DFT results

PET-MAD-S 1.6 (machine-learned potential) run on SrSbP in P4/nmm, +0.8% biaxial strain in the (001) plane finished: total energy per atom referenced to zero strain = 1.429 meV/atom, avg. in-plane stress (+ = tension) = 0.982 GPa
r²SCAN run on TiCo2Al in P4/mmm, under uniaxial strain of -4.5% in the [001] direction finished: net magnetic moment μ = 0.26 μB/atom [expt.: unstrained TiCo2Al (L2_1 Heusler, Fm-3m): saturation moment per atom = 0.185 μB]
PET-OMat-S (machine-learned potential) run on HfTiMoN3 in P3m1 finished: formation energy from the elements = -1.25 eV/atom
GLLB-SC run on elpasolite-type Cs2AgInF6, ε = +3% along [001], all other strain components zero (remark: doubtful) finished: reciprocal of the direction-averaged inverse hole effective mass = 1.611 mₑ